First-principles data

Co6RhIr in P-6m2
functional: DFT-r2SCAN
mean imaginary dielectric constant ε₂ due to interband transitions at wavelengths of 800 to 2500 nm: 39